1. BaLa2HfO6, (001) film, about 9 Å thick (on the ordered crystal's own axes), with Sc for the outermost La: DFT-PBEsol VBM depth below vacuum 5.87 eV
2. N1 Ru1 W1 (100) [P4/nmm], 4.2 Å film: DFT-PBE E_vac − EF 4.63 eV
3. Ga1 In1 O3 [R-3]: PBE+D3 (remark: doubtful: it includes the strain energy of another functional's geometry) heat of formation -1.74 eV atom⁻¹
4. In4Te3 [R-3m], neutral O interstitial, 28-atom cell, In-rich: r²SCAN+D4 (remark: doubtful: it includes the strain energy of another functional's geometry) formation energy -2.20 eV